Simulation summary

Formula & Space group & Theory & Lattice parameter along the a axis [Å] & b-axis lattice constant [Å] & Unit-cell edge length c [Å] & Theoretical density [g/cm3] & Average nearest-neighbor distance ⟨d$_{NN}$⟩ [Å] \\
\hline
InGa$_{2}$As$_{3}$ & #20 & GGA-PBEsol & 5.815 & 17.37 & 5.801 & 5.429 & 2.484 \\